crystal & space group & case & theory & average DOS within approximately ±0.4 eV of the Fermi level [states/eV per atom] \\
\hline
Y3PdAg2 & P4/mmm & Ni at the Pd position (Ni_Pd), 1 in every 4 substituted & r2SCAN+rVV10 & 0.686 \\
TiB & Pnma & Pb substituting for Ti, 6.25% Pb & DFT-PBEsol & 0.485 \\
UReB3 & P63/mmc & Y at the U position (Y_U), 1 in every 6 substituted & HISS & 0.219 \\
SrPt2In3 & Cmcm & - & SG4 & 0.363 \\